C-substituted o-Hf<sub>0.5</sub>Zr<sub>0.5</sub>O<sub>2</sub> (Pca2₁, polar) with C on 3.12% of anion sites and compensating vacancies on 3.12% of O sites, fully relaxed (zero stress), one Hf<sub>16</sub>Zr<sub>16</sub>C<sub>2</sub>O<sub>60</sub> SQS realization, single ferroelectric domain, Voigt axes 1 ∥ long lattice vector and 3 ∥ P counted from fluorite by r2SCAN+rVV10 -> clamped-ion term e33^(0) 0.57 C/m2, internal-strain contribution to the piezoelectric constant e33 -1.38 C/m2, elastic constant C33 without internal-strain relaxation 441 GPa
wurtzite-structure GaN with 8.33% of its cation sites occupied by Cr, fully relaxed, single Ga<sub>44</sub>Cr<sub>4</sub>N<sub>48</sub> SQS, single domain by r2SCAN+rVV10 (remark: the gap is narrow, which makes responses unsure) -> clamped-ion term e33^(0) -0.88 C/m2, internal-strain contribution to the piezoelectric constant e33 1.72 C/m2, elastic constant C33 without internal-strain relaxation 450 GPa